r2SCAN run on HfTiGe (space group I4/mmm) finished: heat of formation = -0.8 eV/atom
r2SCAN run on Na₃Co₄S₈ (space group P-3m1), ISPIN = 1 finished: heat of formation = -0.7 eV/atom
r²SCAN+rVV10 run on ramsdellite TiO₂ finished: heat of formation = -3.3 eV/atom [measured: TiO2 (phase not stated): formation enthalpy -939.7 kJ/mol (298.15 K)]
r²SCAN+rVV10 run on K3PaSe4 (space group Cmcm) finished: heat of formation = -1.5 eV/atom
r²SCAN+rVV10 run on Cr₂P₂O₇ (space group C2/m) finished: heat of formation = -2.3 eV/atom
r2SCAN run on CaCdZn (space group P-6m2) finished: heat of formation = -0.3 eV/atom
r²SCAN+rVV10 run on Bi2MgI2 (space group R-3m) finished: heat of formation = -0.7 eV/atom
PBE run on TlBiSe2 (space group R-3m) finished: heat of formation = -0.4 eV/atom